DFT results

[r²SCAN+rVV10] a 4-atom Sn cluster on Ru(0001), with a full layer of H in fcc hollows, lowest form found, unreacted with the surface (remark: this method missed its lab check): average energy per atom needed to remove all atoms of the cluster from the surface to vacuum as free atoms = 3.65 eV, E_frag (2 + 2 atoms, fragments adsorbed) = 0.05 eV
[GGA-PBEsol] a 4-atom Pt cluster on bare RuO2(110), lowest form found, unreacted with the surface (remark: the same calculation in r2SCAN+rVV10 missed its lab check; the program warned about an electronic state; the slab's magnetism may be an artefact): average energy per atom needed to remove all atoms of the cluster from the surface to vacuum as free atoms = 4.95 eV
[GGA-PBEsol] a 6-atom Bi cluster on bare Ge(100), with buckled dimers (p(2×2)), lowest form found, unreacted with the surface (remark: the same calculation in r2SCAN+rVV10 missed its lab check): average energy per atom needed to remove all atoms of the cluster from the surface to vacuum as free atoms = 3.24 eV, E_frag (4 + 2 atoms, fragments adsorbed) = 0.10 eV, E_frag (3 + 3 atoms, fragments adsorbed) = 1.20 eV
[GGA-PBEsol] a 2-atom Nb cluster on TiN(111), with a full layer of F in the places of the next N, lowest form found, including any reaction with the surface (remark: the same calculation in r2SCAN+rVV10 missed its lab check; it reacts with the surface, and a lower structure may well be missing; the program warned about an electronic state; an idealized termination): average energy per atom needed to remove all atoms of the cluster from the surface to vacuum as free atoms = 4.70 eV
[GGA-PBEsol] a 4-atom Nb cluster on Mo(110), lowest form found, unreacted with the surface (remark: the same calculation in r2SCAN+rVV10 missed its lab check; the program warned about an electronic state): average energy per atom needed to remove all atoms of the cluster from the surface to vacuum as free atoms = 7.45 eV
[r²SCAN+rVV10] Mn_3 on bare wz-ZnO(10-10), lowest-energy geometry found, no chemical reaction with the support (remark: this method missed its lab check; rests on an intact structure that is metastable against reacting with the surface): average energy per atom needed to remove all atoms of the cluster from the surface to vacuum as free atoms = 2.53 eV
[GGA-PBEsol] Nb_5 cluster on the clean TaC(100) surface, lowest-energy geometry found, no chemical reaction with the support (remark: the same calculation in r2SCAN+rVV10 missed its lab check; the program warned about an electronic state): average energy per atom needed to remove all atoms of the cluster from the surface to vacuum as free atoms = 6.68 eV
[r²SCAN+rVV10] a 6-atom Sb cluster on 4H-SiC(0001), with one H on each top Si atom, lowest form found, unreacted with the surface (remark: this method missed its lab check): average energy per atom needed to remove all atoms of the cluster from the surface to vacuum as free atoms = 2.32 eV, E_frag (4 + 2 atoms, fragments adsorbed) = 1.40 eV, E_frag (3 + 3 atoms, fragments adsorbed) = 2.77 eV